Simulation summary

Task: estimate the DFT-r2SCAN result for NiGe in Pnma (MnP-type structure, axes b < a < c, in shear on (010) along [100], other stresses relaxed).
Answer: true shear stress (at 1.4% shear strain) 1.65 GPa, true shear stress (at 3.5% shear strain) 4.08 GPa, true shear stress (at 7% shear strain) 7.87 GPa, true shear stress (at 10.5% shear strain) 11.1 GPa, true shear stress (at 14% shear strain) 13.5 GPa and true shear stress (at 17.5% shear strain) 14.9 GPa

Task: estimate the harmonic transition-state theory on RPBE//rev-vdW-DF2 result for the dissociation of adsorbed CH3OH into adsorbed CH3 and OH on the Al-terminated NiAl(100) surface.
Answer: log10 of the forward rate constant in s⁻¹ (200 °C) 6.1, log10 of the forward rate constant in s⁻¹ (300 °C) 7.6, log10 of the forward rate constant in s⁻¹ (400 °C) 8.7, log10 of the backward rate constant in s⁻¹ (300 °C, per site at unit coverages) -12.9 and log10 of the reaction probability per collision from the gas (300 °C) -4.5

Task: estimate the HSE06 ΔSCF result for an added N atom (bonded to 2 H at 1.01 Å and 1 C at 1.47 Å; 0.7 Å into the amorphous SiO2 from the interface at the C face (000-1) of 4H-SiC) at a C dangling bond (backed by three Si) with added NH2 (charge 0; 0.6 Å into the amorphous SiO2 from the interface at the C face (000-1) of 4H-SiC) in a stack of SiO2 on the polar faces of 4H-SiC (remark: atoms' shifts narrowly missed their lab check; one small model of the interface).
Answer: core-level N 1s binding energy (from the valence band maximum of 4H-SiC, calibrated to one measured line) 396.56 eV

Q: What does DFT-r2SCAN give for vacancy-assisted gold migration in tetragonal Ru2Al3 in I4/mmm (on the Ru sublattice, in a pair with one Ru vacancy) (remark: not checked against measurements)?
A: The solute-vacancy binding energy (positive if they attract) is 0.29 eV.

Q: What does DFT-HSE06 give for a substitutional bismuth impurity at the indium site in bixbyite indium oxide (charge +1, spin 1/2, on the In site with 6 O at a mean 2.19 Å, about C2 symmetry, nucleus: Bi with 6 O at 2.17 to 2.25 Å, part of the defect and with the most spin) (remark: the isotropic part lacks core polarization)?
A: The principal ²⁰⁹Bi hyperfine value (smallest in size) is 26333 MHz, the principal ²⁰⁹Bi hyperfine value (middle in size) is 26337 MHz and the principal ²⁰⁹Bi hyperfine value (largest in size) is 26366 MHz.

Q: What does PBEsol on HSE06 geometries give for Li on Ga's site next to Sn on Ga's site in wurtzite GaN in P63mc (charge 0, spin 1/2, about C1 symmetry, nucleus: Ga with 4 N at 1.94 to 1.95 Å, 3.51 Å from the atom with the most spin) (remark: the isotropic part lacks core polarization)?
A: The isotropic ⁶⁹Ga hyperfine coupling a is -13.9 MHz and the axial ⁶⁹Ga hyperfine coupling b (A∥ = a + 2b) is 0.49 MHz.

Q: What does HSE06 ΔSCF on r²SCAN geometries give for a complex of substitutional tin and a fluorine interstitial in diamond-cubic germanium (at the measured lattice, charge +1, atom: Sn with 1 F at 2.08 Å and 3 Ge at 2.55 to 2.57 Å, part of the defect) (remark: such values missed their lab check, which had only other elements; one k-point can split like atoms by about 0.3 eV)?
A: The core-level Sn 3d binding-energy shift (relative to Sn on Ge's site at charge 0) is 0.86 eV.

Q: What does ωB97M-V//ωB97X-D3(BJ) give for gaseous GaCpMe2 (name: (cyclopentadienyl)dimethylgallium) (remark: not checked against measurements)?
A: The adiabatic electron affinity is 0.11 eV and the anion vertical detachment energy is 1.19 eV.

Task: estimate the RPBE//rev-vdW-DF2 result for the reaction Rh(EtCp)(cod)* → Rh(cyclo[CCH2CH2CHCHCH2CH2CH])(EtCp)* + H* on Rh(211) precovered with 11.2 H per nm² (1.78 nm² cell, cod: 1,5-cyclooctadiene) (remark: an adsorbate's ring lies on the surface, and has nearly left its metal; the barrier may be too high, as the path starts above the reactants' lowest state; the reactant is unbound in this method, so this means little).
Answer: activation barrier from the adsorbed reactant 1.25 eV

Task: estimate the ωB97X-D3(BJ) result for the MoBr3 + SiBrCl3 abstraction channel of the gas-phase MoBr4 + SiCl3 reaction.
Answer: Hirshfeld charge on the Mo in the first product 0.47 e, Si-Br distance (new bond in the second product) 2.18 Å, Si-Br Mayer bond order (new bond in the second product) 1.25 and Hirshfeld charge on the Si in the second product 0.32 e

Task: estimate the DFT-r2SCAN result for a Ga atom (bonded to 4 O; 3.52 Å from the defect) at an O vacancy holding one H (charge -1; as H on metal; the missing O was bonded to 1 In and 2 Ga; nearest metals In at 1.5 Å, Ga at 2.1 Å, Ga at 2.1 Å, In at 3.2 Å and Ga at 3.4 Å) in a-InGaO (In:Ga = 2:1) (remark: not checked against measurements; a learned potential made the glass; the structure isn't a minimum in HSE06; it may ionize in a larger cell; metals trap two of the electrons, and in HSE06 such forms are almost never as stable as charge +1; without the cell's charged background, about 0.2 eV higher per unit of positive charge; with the core hole its sign may differ).
Answer: initial-state Ga 1s binding-energy shift (relative to its element's mean in the defect-free film) 0.12 eV and initial-state Ga 1s binding-energy shift (relative to the same atom without the defect) -0.27 eV

Task: estimate the DFT-r2SCAN result for an O atom (bonded to 2 Ga and 2 Zn at 1.88 to 2.14 Å) in a-In–Ga–Zn–O with cation ratio In:Ga:Zn = 1:2:1 (pristine, quenched model 5) (remark: such values missed their lab check; a learned potential made the glass; the sign means little, as η is near 1).
Answer: quadrupole coupling C_Q of ¹⁷O 1.78 MHz and field-gradient asymmetry η 0.96

Q: What does r²SCAN ΔSCF on r²SCAN+rVV10 geometries give for a B atom (bonded to 3 F, and to 3 W of the surface) of intact adsorbed BF3 on adsorbate-free W(110) (at a coverage of 0.88/nm²) (remark: not checked against measurements)?
A: The core-level B 1s binding-energy shift (relative to B bonded to 3 F in gaseous BF3, after adding the adsorbate-free surface's work function) is -5.21 eV, the initial-state part of the B 1s shift (relative to B bonded to 3 F in gaseous BF3, after adding the adsorbate-free surface's work function) is -0.24 eV and the final-state (screening) part of the B 1s shift (relative to B bonded to 3 F in gaseous BF3, after adding the adsorbate-free surface's work function) is -4.97 eV.

Task: estimate the r²SCAN on HSE06 geometries result for F on O's site next to Sc on Mg's site in MgO in Fm-3m (charge +1, spin 1/2, about C2v symmetry, nucleus: O with 6 Mg at 2.08 to 2.15 Å, 3.63 Å from the atom with the most spin, mean of 4 alike).
Answer: quadrupole coupling eQVzz/h of ¹⁷O 0.40 MHz and net spin on the atom (in its Voronoi cell) 0.002 electrons

Q: What does DFT-r2SCAN give for cubic barium zirconate (BaZrO3) in Pm-3m (cubic perovskite, uniaxial tensile stress along [111], all other stress components zero) (remark: on a k-mesh that may miss the band edges; past the first instability in r2SCAN)?
A: The calculated band gap (at 52.5% tensile strain) is 0.00 eV, the calculated band gap (at 55% tensile strain) is 0.00 eV and the calculated band gap (at 57.5% tensile strain) is 0.00 eV.

Task: estimate the LAK on r²SCAN geometries result for an O atom (bonded to 2 Ga and 1 Zn; 2.85 Å from the defect) at interstitial H (charge -1; as a hydroxyl; nearest metals Zn at 2.3 Å, Zn at 2.5 Å, Zn at 2.6 Å, Zn at 2.6 Å and Ga at 2.8 Å) in a-GaZnO (Ga:Zn = 1:1) (remark: such values missed their lab check; a learned potential made the glass; metals trap two of the electrons).
Answer: quadrupole coupling C_Q of ¹⁷O 5.53 MHz

Q: What does PBEsol on r²SCAN geometries give for one impact of a neutral 25 eV Xe atom on Si0.5Ge0.5(100)-(2×1), with one Cl on each dimer atom (incident along the normal, aimed at a point 0.1 Å from the highest Si atom, on a line that passes 0.64 Å from Cl 1.9 Å above the top and 0.10 Å from Si at the top, slab at 0 K, at the moment of the greatest force on the projectile) (remark: not checked against measurements; one trajectory, not a mean)?
A: The potential energy (relative to the slab at rest and the projectile far away) is 6.17 eV.

Task: estimate the G₀W₀@r²SCAN + r²SCAN relaxation energies result for a cobalt interstitial in tetragonal InAlP2 in P-4m2 (remark: a lower state may be missing; less sure for a partly filled d or f shell; a doubtful quasiparticle; not converged with the cell's size; not checked against measurements).
Answer: transition level above valence band (0/-1) 2.06 eV

Task: estimate the PBEsol at r²SCAN's lattice result for a complex of a substitutional carbon impurity at the nitrogen site and a nitrogen-on-oxygen antisite in orthorhombic disilicon dinitride oxide (Si2N2O) in Cmc21 (charge +2, C1 symmetry, local vibrational mode: the 2nd highest of 2, mainly a stretch of Si-N, in a phonon gap) (remark: its lab check passed, but had no case like this; may lie within the host's longitudinal optical band).
Answer: harmonic wavenumber 786 cm-1

Q: What does r²SCAN+rVV10 on rev-vdW-DF2 geometries give for an ordered monolayer of the thiol C6HF5S (R-SH → RS* + H*, R = pentafluorophenyl, H* on a surface anion) on bare rutile TiO2(110) (2.61 molecules per nm², 1 per cell) (remark: not checked against measurements; sensitive to the slab's thickness)?
A: The reaction energy per molecule (from the uncoated surface and the gas, negative if favourable) is -1.31 eV.

Q: What does DFT-PBEsol give for ZB Al0.67Sc0.33N:Hf,C (8.33% of cations replaced by Hf, 8.33% of anions by C) (stress-free, Al28Sc16Hf4C4N44 SQS supercell, one configuration) (remark: not checked against measurements)?
A: The lattice constant a is 4.591 Å.

Q: What does r²SCAN+rVV10 give for wurtzite AlN with 16.7% Ga and 16.7% Lu on the cation sublattice (σ = 0, Al32Ga8Lu8N48 SQS (one configuration), homogeneous P reversal, wurtzite → h-BN-like → inverted wurtzite) (remark: not checked against measurements)?
A: The switching barrier is 237.1 meV per formula unit, the energy of the reversed state relative to the start, with the dopants left in place is 0.5 meV per formula unit and the spontaneous polarization (half the charge switched along c) is 122.8 μC/cm².

Q: What does optB88-vdW//rev-vdW-DF2 give for the dissociation of adsorbed CHCHCC into adsorbed C2H2 and C2 on the Al-terminated Ni2Al3(10-11) surface (remark: the same calculation in rev-vdW-DF2 missed its lab check)?
A: The activation barrier from the adsorbed reactant is 1.19 eV.

Q: What does DFT-r2SCAN give for a Ga atom (bonded to 4 O at 1.77 to 1.86 Å) in a-InGaO (In:Ga = 1:5) (pristine, quenched model 6) (remark: such values missed their lab check; a learned potential made the glass)?
A: The quadrupole coupling C_Q of ⁷¹Ga is -15.0 MHz and the field-gradient asymmetry η is 0.60.